formula	space group	system	functional	remark	nearest-neighbor N–C distance [Å]	radial force constant of the shortest N–C pair [eV/Å²]	nearest-neighbor N–Si distance [Å]	radial force constant of the shortest N–Si pair [eV/Å²]	distance between N and its 2nd closest neighboring Si atom [Å]	N–Si stretching force constant for the 2nd nearest Si atom [eV/Å²]
4H-carborundum	No. 186	N_i center, 4H phase, in the -1 charge state	HSE06	from a small supercell, whose images affect the defect strongly	1.44	28.2	1.64	30.8	1.91	1.1